- CaCu2Zn2 [I4/mmm], neutral Cu interstitial, 25-atom cell: DFT-PBEsol N(E) within ~0.4 eV of E_F 0.430 states/eV per atom
- TiMoSe2Te2 [P3m1]: DFT (LDA) N(E) within ~0.4 eV of E_F 0.416 states/eV per atom
- VPt₁₂Zn₃ [P4/mmm, No. 123], Pt-site Ni (site 2 of 5), x_Ni = 4.17%: WC N(E) within ~0.4 eV of E_F 0.823 states/eV per atom
- Ba₂AuCuAs₂ [P6̄m2, No. 187], Cu-site Pb, 1 in every 4 substituted: HISS N(E) within ~0.4 eV of E_F 0.131 states/eV per atom
- Cu₁₀Al₃ZnGa₂ [Amm2, No. 38]: DFT-r2SCAN N(E) within ~0.4 eV of E_F 0.204 states/eV per atom
- Fe₂Mn [P3̄m1, No. 164]: DFT-HSE06 (remark: doubtful) N(E) within ~0.4 eV of E_F 0.332 states/eV per atom, spin polarization around the Fermi energy -28.02 %, largest single-site spin moment (m_max) 3.964 μ_B
- NiPt [C2/m, No. 12], Ni-site Ag (next to 4 Ni and 8 Pt), 1 in every 16 substituted: r²SCAN+rVV10 N(E) within ~0.4 eV of E_F 0.988 states/eV per atom, spin polarization around the Fermi energy -50.73 %, cell spin magnetic moment 17.87 μ_B, largest single-site spin moment (m_max) 1.000 μ_B
- La2AsTe [R3m], Br substituting for Te, 1 in 13: DFT-r2SCAN N(E) within ~0.4 eV of E_F 0.505 states/eV per atom
- Ba3Zn3Ga [P-1]: DFT-PBEsol N(E) within ~0.4 eV of E_F 0.824 states/eV per atom
- Ba3SrPt2O9 [P-3m1], Cs substituting for Ba (9-fold site), 1 in 6: vdW-DF-cx N(E) within ~0.4 eV of E_F 0.683 states/eV per atom
- Y₃Fe₂B₂N₃ [I4/mmm, No. 139]: DFT-HSE06 N(E) within ~0.4 eV of E_F 0.169 states/eV per atom, spin polarization around the Fermi energy -2.70 %, largest single-site spin moment (m_max) 2.379 μ_B
- Fe₁₁Si₅ [Pm3̄m, No. 221], Fe-site Sn (next to 8 Fe), x_Sn = 4.55%: DFT-HSE06 (remark: doubtful: the cell isn't fully relaxed) N(E) within ~0.4 eV of E_F 0.336 states/eV per atom, spin polarization around the Fermi energy -32.97 %, cell spin magnetic moment 53.55 μ_B, largest single-site spin moment (m_max) 3.111 μ_B
- Hf₃TiC₂N₂ [C2/m, No. 12], neutral interstitial N, supercell of 48 atoms: rev-vdW-DF2 N(E) within ~0.4 eV of E_F 0.285 states/eV per atom
- TiMo₅Al₂ [P4̄m2, No. 115], neutral Al-on-Ti antisite, supercell of 32 atoms: r²SCAN+SOC N(E) within ~0.4 eV of E_F 0.571 states/eV per atom
- Mo₃Si₅C₈ [R3m, No. 160], Si-site P (site 4 of 5), x_P = 20%: DFT-HSE06 N(E) within ~0.4 eV of E_F 0.326 states/eV per atom
- RuCo₂NiAl₄ [P4/mmm, No. 123], Ru-site Mn, 1 in every 4 substituted: DFT-r2SCAN (remark: doubtful: the cells may be in different spin or electronic states, so their differences needn't come from the stated change) N(E) within ~0.4 eV of E_F 0.319 states/eV per atom